r2SCAN meta-GGA predicts that Pd$_2$ThY (space group Amm2, #38) has a shear elastic modulus of 21 GPa and a Young's modulus (Y) of 58 GPa.
r²SCAN+D4 gives rhombohedral Sb$_2$Se$_3$ an E$_{form}$ of -0.3 eV per atom. In experiments on Sb2Se3 (orthorhombic, Pnma), the formation enthalpy is -127.6 kJ/mol (298 K).
r2SCAN meta-GGA gives SnCdAg$_2$Te$_2$Se$_2$ (space group Fmm2, #42) a theoretical density of 5.78 g/cm^3, a formation energy with respect to competing phases of 22 meV/atom, a cohesive energy of 2.79 eV per atom and a total density of states (TDOS) at E$_F$ of 0.00 per eV per atom.
DD-r²SCANH with spin-orbit coupling gives BeZn$_3$S$_4$ (space group I$\bar{4}$2m, #121) a computed band gap of 4.6 eV.